Simulation summary

Within r²SCAN, Ta2NbC3 (P-3m1) is found to have a shear elastic modulus of 226 GPa and a tensile modulus of 552 GPa.
Ba2MgUO6 (Fm-3m) was studied in r²SCAN, where its shear elastic modulus equals 62 GPa and its tensile modulus equals 158 GPa.
Within PBEsol, NbSi (Cmcm) is found to have a shear elastic modulus of 104 GPa and a tensile modulus of 265 GPa.
Within r²SCAN, Cs8Cd7In8WF48 (Cm) is found to have a shear elastic modulus of 17 GPa and a tensile modulus of 43 GPa.
Within r²SCAN, Lu8Y7GaO16(O2)8 (Cm) is found to have a shear elastic modulus of 51 GPa and a tensile modulus of 139 GPa.
Na2Cu5Si4O14 (P-1) was studied in r²SCAN, where its shear elastic modulus equals 39 GPa and its tensile modulus equals 98 GPa.
Within r²SCAN, LiPt7 (Fm-3m) is found to have a shear elastic modulus of 85 GPa and a tensile modulus of 228 GPa.
Within r²SCAN, Sr3Fe3TaSi2O14 (P321) is found to have a shear elastic modulus of 39 GPa and a tensile modulus of 103 GPa.